Calculated properties

With rev-vdW-DF2, we obtain for the reaction H2* → 2 H* on Mo(110) precovered with 1.7 PhMe per nm² (1.75 nm² cell) (remark: the search may have missed a lower arrangement of the layer) a r‡(H–H), breaking bond of 1.05 angstrom, a transition-state imaginary-mode wavenumber with immobile slab atoms, sign dropped of 747 cm^-1, a net Bader charge of the adsorbate at the transition state of -0.35 e and a zero-point energy correction to the forward activation energy of -0.07 eV.